Computed values

We ran r²SCAN on AsIr2La2P3Ru2 in C2 and found that its N(E) within ~0.4 eV of E_F is 0.449 states/eV per atom and its E_mix (ref. LaRuIrAs2 and LaRuIrP2, both I-4m2) is -2.140 meV atom⁻¹.
When a Pt-for-Au substitution (Pt_Au) in AuGa6Y in P4/mmm (1 in 4) is calculated with r²SCAN, the N(E) within ~0.4 eV of E_F is 0.259 states/eV per atom.
We ran r²SCAN on an I-for-Te substitution (I_Te) (next to 1 Ag and 3 Pt) in Ag3Pt3Te8 in R-3m (1 in 16) and found that its N(E) within ~0.4 eV of E_F is 0.539 states/eV per atom.
We ran vdW-DF-cx on Co4MgSc2Zn in Amm2 and found that its N(E) within ~0.4 eV of E_F is 1.022 states/eV per atom.
When a Cu-for-Pt substitution (Cu_Pt) in Pd3Pt in P-6m2 (1 in 9) is calculated with HSE06, the N(E) within ~0.4 eV of E_F is 1.228 states/eV per atom.
We ran HSE06 on a neutral interstitial B atom (B_i) in ordered W0.75Mo0.25Ru3 in Pmm2 (32-atom cell) and found that its N(E) within ~0.4 eV of E_F is 0.678 states/eV per atom.
When Hf substituting for Ti in TiRh3 in Pm-3m (1 in 8) is calculated with HSE06, the N(E) within ~0.4 eV of E_F is 0.581 states/eV per atom.
We ran HSE06 on a neutral La-site vacancy (V_La) in Co2In4La3 in P3 (27-atom cell) and found that its N(E) within ~0.4 eV of E_F is 0.343 states/eV per atom, its spin polarization ratio near the Fermi energy is -9.31 %, its total spin moment per cell is 7.814 μB and its highest spin magnetic moment among all atomic sites is 2.014 μB.